DFT results

## tetragonal Y$_5$Al$_2$As (yttrium aluminum arsenide) [I4/mcm, no. 140]
r2SCAN results
ε$_2$ at 3 eV excluding the intraband (Drude) term: 9.8
ε$_2$ at 5 eV excluding the intraband (Drude) term: 7.8

## tetragonal HfPd$_6$Cu intermetallic [P4/mmm, no. 123]
r2SCAN results
CIE 1976 lightness: 78
CIELAB red-green coordinate a*: -2
CIELAB b* (+ yellow, − blue): -5
C* (CIELAB color): 5

## trigonal LiGeS [P-3m1, no. 164]
r2SCAN results
nearest-neighbour bond length d(Ge–S): 2.23 angstrom
nearest-neighbour bond length d(Li–S): 2.41 angstrom

## monoclinic V$_8$Ga$_3$ intermetallic [C2/m, no. 12]
r2SCAN results
bulk modulus B$_0$: 143 GPa

## orthorhombic MgCa$_2$AsP [Cmc2$_1$, no. 36]
r2SCAN + SOC results
Δ$_{SO}$: 0.15 eV
SOC-induced valence-band spin splitting: 41 meV
spin-splitting coefficient α$_{VB}$: 0.60 eV Å
CB spin splitting: 0.00 meV

## Ti4WRh3 [P4/mmm]
r2SCAN results
electric field gradient V$_{zz}$ at W: 28.2 ×10²¹ V/m²
asymmetry parameter of the electric field gradient at W: 0.00

## tetragonal W$_2$Cr intermetallic [I4/mmm, no. 139]
r2SCAN results
tungsten 5d occupation number per atom: 4.9
band center ε_5d − E$_F$ of occupied W states: -3.17 eV
chromium 3d occupation number per atom: 5.2
band center ε_3d − E$_F$ of occupied Cr states: -2.42 eV

## SbTeBr [P3m1]
r2SCAN+rVV10 results
in-plane (ab) hole effective mass: 0.80 mₑ
m$_h$* along c: 0.40 mₑ

## cubic Tl$_6$TaVS$_8$ (thallium tantalum vanadium sulfide) [P-43m, no. 215]
r2SCAN+rVV10 results
energy above the ground-state hull: 2 meV atom⁻¹
cohesive energy (E$_{coh}$): 4.00 eV/atom
density ρ: 6.54 g/cm3
heat of formation with spin-orbit effects included: -0.696 eV/atom

## painite (CaAl$_9$ZrO$_{18}$B)
r2SCAN results
effective mass of electrons in the (001) plane: 1.7 mₑ
effective mass of electrons along the crystallographic c axis: 0.67 mₑ

## orthorhombic Hf$_3$NbIn$_2$ intermetallic [Cmmm, no. 65]
r2SCAN results
ΔH$_f$: -0.2 eV/atom

## triclinic C$_{12}$H$_8$O$_3$ [P-1, no. 2]
HSE06 results
calculated direct band gap: 3.51 eV
calculated band gap including spin-orbit coupling: 3.50 eV

## Y3Zr2TaN6 [C2/m]
HSE06 results
calculated band gap including spin-orbit coupling: 0.00 eV

## Sr3Ca5 [P4mm]
r2SCAN results
average Bader charge of Sr: 0.70 e
average Bader charge of Ca: -0.42 e

## tetragonal Ca$_2$MgNi$_4$As$_3$ (calcium magnesium nickel arsenide) [P-4m2, no. 115]
r2SCAN results
ε$_2$ at 0.5 eV excluding the intraband (Drude) term: 57
ε$_2$ at 0.75 eV excluding the intraband (Drude) term: 28
ε$_2$ at 1 eV excluding the intraband (Drude) term: 22
ε$_2$ at 1.25 eV excluding the intraband (Drude) term: 16
ε$_2$ at 1.5 eV excluding the intraband (Drude) term: 16
ε$_2$ at 2 eV excluding the intraband (Drude) term: 11

## MgSb2Se4 [C2/m]
r2SCAN+rVV10 results
elastic shear modulus: 9.3 GPa
Young modulus: 24.1 GPa
ν: 0.30
density ρ: 4.88 g/cm3
bulk modulus B: 12.6 GPa
A^U: 13

## HoFe2Ge2 [I4/mmm]
r2SCAN results
Curie temperature (Tc) without the contribution of 4f moments: 1120 K
T$_{MF}$ (4f moments excluded): 1720 K
θ$_{CW}$ without 4f moments: 1720 K
bandwidth of the spin-wave dispersion: 685 meV

## Cs(H3PO4)(H2PO4) [P21/c]
r2SCAN results
second-order elastic constant C$_{44}$: 7.5 GPa
second-order elastic constant C$_{55}$: 3.3 GPa
second-order elastic constant C$_{66}$: 6.2 GPa
second-order elastic constant C$_{15}$: 0.2 GPa
second-order elastic constant C$_{25}$: 2.5 GPa
second-order elastic constant C$_{35}$: -3.9 GPa

## Cs4KTl3Br8 [R-3m]
r2SCAN + SOC results
SOC-induced valence-band spin splitting: 0.00 meV
spin-splitting coefficient α$_{VB}$: 0.00 eV Å
CB spin splitting: 0.00 meV
spin-splitting parameter α of the conduction band: 0.00 eV Å

## brannerite-type Ti$_2$PuO$_6$
r2SCAN+U results
electric field gradient V$_{zz}$ at Ti: -1.42 ×10²¹ V/m²
asymmetry parameter of the electric field gradient at Ti: 0.11
Ti NQCC (absolute value): 8.48 MHz
highest Ti NQR frequency: 1.82 MHz

## monoclinic CoAuS$_2$ (cobalt gold sulfide) [P2/c, no. 13]
r2SCAN results
m* of holes at 19° from the c-axis: 0.12 mₑ
effective mass of holes at 19° to the bc-plane normal: 1.4 mₑ
hole effective mass along [010]: 5.0 mₑ

## tetragonal Hf$_2$Ni$_2$Pt intermetallic [P4/mbm, no. 127]
r2SCAN results
spectral reflectance R(λ) at 450 nm: 43 %
spectral reflectance R(λ) at 550 nm: 50 %
spectral reflectance R(λ) at 633 nm: 56 %
spectral reflectance R(λ) at 650 nm: 56 %

## hexagonal Re$_3$Pd intermetallic [P6$_3$/mmc, no. 194]
r2SCAN results
DOS at the Fermi level (SOC included): 0.37 per eV per atom

## tetragonal ordered Rh$_2$As$_{0.5}$P$_{0.5}$ [P4/mmm, no. 123]
r2SCAN results
second-order elastic constant C$_{11}$: 333 GPa
second-order elastic constant C$_{12}$: 224 GPa
second-order elastic constant C$_{13}$: 124 GPa
second-order elastic constant C$_{33}$: 427 GPa
second-order elastic constant C$_{44}$: 51.1 GPa
second-order elastic constant C$_{66}$: 160 GPa

## RbK2MnCl6 [P21/c]
r2SCAN+U+rVV10 results
magnetisation μ$_{0M}$: 0.16 T

## rhombohedral Mg$_2$Co$_3$Sn intermetallic [R-3m, no. 166]
r2SCAN results
average Bader charge of Mg: 1.57 e
average Bader charge of Co: -0.78 e
average Bader charge of Sn: -0.80 e

## monoclinic KMnTiCl$_6$ (potassium manganese titanium chloride) [C2/c, no. 15]
r2SCAN+U+rVV10 results
Mn NQCC (absolute value): 4.38 MHz
highest Mn NQR frequency: 1.27 MHz
electric field gradient V$_{zz}$ at Ti: 9.00 ×10²¹ V/m²
asymmetry parameter of the electric field gradient at Ti: 0.21
Ti NQCC (absolute value): 53.8 MHz
highest Ti NQR frequency: 11.5 MHz

## tetragonal ordered CaMgGe$_{0.5}$Si$_{0.5}$ [P4mm, no. 99]
r2SCAN shifted to the HSE06 gap results
RI at 589 nm (polarization ⊥ c): 5.33
refractive index n$_c$ at 589 nm: 5.64

## tetragonal Ni$_{14}$GeAs [P4/mmm, no. 123]
r2SCAN results
orbital-resolved DOS at E$_F$ for Ni 3d (eV⁻¹ per Ni atom): 1.04
orbital-resolved DOS at E$_F$ for Ge 4s (eV⁻¹ per Ge atom): 0.066
orbital-resolved DOS at E$_F$ for Ge 4p (eV⁻¹ per Ge atom): 0.20
orbital-resolved DOS at E$_F$ for As 4s (eV⁻¹ per As atom): 0.078
orbital-resolved DOS at E$_F$ for As 4p (eV⁻¹ per As atom): 0.26

## orthorhombic Y$_6$Ir$_5$Pd intermetallic [Immm, no. 71]
r2SCAN results
density of states at the Fermi energy: 0.36 per eV per atom

## rhombohedral Cs$_2$LiScCl$_6$ (cesium lithium scandium chloride) [R-3m, no. 166]
r2SCAN+rVV10 results
effective mass of electrons: 7.60 mₑ

## hexagonal Hf$_6$PdSe$_2$ (hafnium palladium selenide) [P-62m, no. 189]
r2SCAN results
ΔH$_f$: -0.6 eV/atom